Formula, Case, Theory, Remark, net number of Rh atoms deposited per unit area per cycle at 200 °C [atoms/nm²]
"thermal ALD of Rh on Rh(111) from Rh(CH2CHCH2)(CO)2, then CH3OH", "doses: 10 Pa for 2 s then 100 Pa for 10 s, with 5 s purges", a mean-field microkinetic model on r2SCAN+rVV10//rev-vdW-DF2 (worse than guessing on published processes), "this model missed its lab check; the model has no sink for the precursor's carbon, so any that stays limits growth; the slab's lower magnetic state isn't used; no growth of Rh, with solid C favoured; that may be false, as this functional puts deposition too far uphill", 0.074